First-principles data

Compound	Method	Surface free energy γs [J/m2]	Chemical potential for surface clearing [eV]	Average surface stress f [N/m]	Distance in chemical potential to a phase boundary [eV]	Segregation energy E_seg [eV]
P impurity in strained Si(001) under H (ε = −2%, Δμ_H = −0.5 eV)	VASP (PBE)	0.778	-0.929	0.666	0.41	-0.890